First-principles data

| Formula | Symmetry | Functional | Result |
|---|---|---|---|
| BaBi2Mg2 | P-3m1 | HSE06 with spin–orbit coupling | effective hole mass 0.24 m0; effective mass of holes mh along the lowest-mass direction 0.21 m0; mh* in the heaviest direction 0.38 m0; mh* (DOS) 0.23 m0; 300 K effective density of valence-band states NV 2.8e+18 cm⁻³ |
| EuInGe2O7 | C2 | DFT (r2SCAN) | mh* (∥ b) 4.3 m0; m* of holes at 3° from the normal to (100) 6.9 m0; valence-band hole effective mass at an angle of 3° to c 18 m0 |